DFT results

crystal & case & theory & remark & reaction entropy ΔS$_{r}$ (298 K, 1 bar) [J/(mol K)] & zero-point vibrational energy contribution to the heat of reaction [kJ mol⁻¹] \\
\hline
ligand-exchange pathway from ScBr$_{3}$ + AlH$_{3}$ to ScHBr$_{2}$ + AlH$_{2}$Br in the gas phase & - & ωB97X-D3(BJ) & - & 29.2 & -0.5 \\
the gas-phase protolysis SiBr4 + HCOOH → SiBr3OCHO + HBr & - & ωB97X-D3(BJ) & - & -4.6 & -11.6 \\
gas-phase reaction MoO2Br2 + SiH(OSiH3)3 → MoO2(Si(OSiH3)3)Br + HBr & second reactant: a molecular model of a hydride; surface modeled: silica & ωB97X-D3(BJ) & a species has a lower, rearranged form & -12.4 & -8.6 \\
gas-phase oxidative addition CoCp(CO) + SiH4 → CoH(SiH3)Cp(CO) & - & ωB97X-D3(BJ) & - & -161.2 & 12.6 \\
ligand-exchange pathway from Al(CH$_{3}$)$_{2}$Cl + Zn(C$_{2}$H$_{5}$)$_{2}$ to Al(C$_{2}$H$_{5}$)(CH$_{3}$)$_{2}$ + Zn(C$_{2}$H$_{5}$)Cl in the gas phase & - & ωB97X-D3(BJ) & - & -0.2 & -0.6 \\
the gas-phase silylation TiCl4 + SiH4 → Ti(SiH3)Cl3 + HCl & - & ωB97X-D3(BJ) & - & 23.3 & -3.9 \\
formation of Cr(OH)$_{2}$Cl$_{2}$ from CrO$_{2}$Cl$_{2}$ and H$_{2}$ via gas-phase addition & - & ωB97X-D3(BJ) & - & -86.2 & 24.1 \\
IrCl3 + HCl → IrHCl4 (gas phase, oxidative addition) & - & ωB97X-D3(BJ) & - & -149.9 & 6.9 \\
ligand-exchange pathway from SiCl(CH$_{3}$)$_{3}$ + BH$_{3}$ to SiHCl(CH$_{3}$)$_{2}$ + BH$_{2}$CH$_{3}$ in the gas phase & - & ωB97X-D3(BJ) & - & 32.6 & 3.0 \\
gas-phase reaction HN(CH3)2 + SiH(NH2)3 → H2 + Si(NH2)3(N(CH3)2) & second reactant: a molecular model of a hydride on nitride; surface modeled: silicon nitride & ωB97X-D3(BJ) & - & -58.9 & -19.2 \\
the gas-phase silylation NbF5 + SiH4 → Nb(SiH3)F4 + HF & - & ωB97X-D3(BJ) & - & 24.9 & 0.6 \\
gas-phase reaction of IrF$_{6}$ with CH$_{3}$CH(CH$_{3}$)OH to form Ir(CH$_{3}$CH(CH$_{3}$)O)F$_{5}$ by proton transfer and HF elimination & - & ωB97X-D3(BJ) & - & -9.4 & -8.0 \\
gas-phase oxidative addition Ru(C2H5)Cp(CO) + SiH2Cl2 → RuH(SiHCl2)(C2H5)Cp(CO) & - & ωB97X-D3(BJ) & the bond is only partly broken in the product & -181.1 & 11.2 \\
formation of SiBr$_{3}$ and SiBrCl$_{3}$ from SiBr$_{4}$ and SiCl$_{3}$ via gas-phase abstraction & - & ωB97X-D3(BJ) & - & 13.1 & 0.7 \\
oxidative addition reaction Ir(CH$_{2}$CHCH$_{2}$)(CO)$_{2}$ + SiH$_{2}$Cl$_{2}$ → IrH(CH$_{2}$CHCH$_{2}$)(SiHCl$_{2}$)(CO)$_{2}$ in the gas phase & - & ωB97X-D3(BJ) & - & -173.7 & 6.7 \\
formation of IrF$_{5}$ and CH$_{3}$F from IrF$_{6}$ and CH$_{3}$ via gas-phase abstraction & - & ωB97X-D3(BJ) & a ground state's spin is unsure & 41.5 & 15.6 \\